First-principles data

According to ωB97X-D3(BJ), the reactant complex of the gas-phase ligand exchange ScCl3 + SiF4 → ScCl2F + SiClF3 (singlet) has a d(Si–Cl) for the bond formed by the reaction of 3.45 Å and a MBO of the Si–Cl bond that forms in the reaction of 0.05.

According to ωB97X-D3(BJ), the CoCl$_{2}$···Si$_{2}$H$_{6}$ precursor complex on the gas-phase silylation pathway to Co(SiH$_{3}$)Cl + SiH$_{3}$Cl (quartet electronic state) has a d(Si–Cl) for the bond formed by the reaction of 3.36 Å and a MBO of the Si–Cl bond that forms in the reaction of 0.04.

According to ωB97X-D3(BJ), the product complex (PC) for the silylation MoCl$_{4}$(g) + Si$_{2}$Cl$_{6}$(g) → Mo(SiCl$_{3}$)Cl$_{3}$(g) + SiCl$_{4}$(g) (in the S = 1 spin state) has a d(Si–Cl) for the bond formed by the reaction of 2.02 Å and a MBO of the Si–Cl bond that forms in the reaction of 1.22.